First-principles data

compound, symmetry, system, functional, result, observed
HfNbN₂, #187, (0001) plane strained biaxially by +1%, TPSS, DOS within ~0.2 eV of EF 0.379 states/eV per atom; Fermi velocity averaged over the Fermi surface 4.384 10⁵ m/s, -
ZnHgSeTe, #25, (100) plane strained biaxially by +0.5%, GGA-PBE, a-axis lattice constant 4.336 Å; unit-cell parameter b 4.428 Å; cell parameter along the c axis 6.278 Å; crystal density 6.509 g cm⁻³; average distance from each atom to its closest neighbor 2.625 Å; shortest Se–neighbor distance in the first coordination shell 2.544 Å, -
V₂O₂Se, #109, at 3 GPa, rSCAN, DOS within ~0.2 eV of EF 0.613 states/eV per atom; near-EF spin polarization 59.56 %; maximum site-projected spin moment 1.582 Bohr magnetons, -
TiGeN₂O, #9, sheared by +0.75% between the [001] and [100] axes, r²SCAN, directionally averaged hole effective mass (harmonic mean) 2.066 mₑ; energy difference ΔE with respect to the unstrained lattice 0.072 meV atom⁻¹; shear stress 0.195 GPa, -
Fe₂Pt₃PdNi₂, #25, -, EAM (force field), mean atomic volume 12.8 Å³/atom, -
2H-WSe₂, -, (0001) plane strained biaxially by -1%, GFN1-xTB (tight binding), theoretical VBM–CBM gap 1.34 eV, "unstrained WSe2 (2H, P63/mmc): band gap 1.2 eV (bulk, indirect)"
Fe₂PtNi₉, #65, -1.6% [100] uniaxial strain, PET-OMat-S (machine-learned potential), mean atomic volume 11.3 Å³/atom, -
LiBaLuTeO6, F-43m, -, SevenNet-l3i5 (machine-learned potential), mean atomic volume 12.6 Å³/atom, -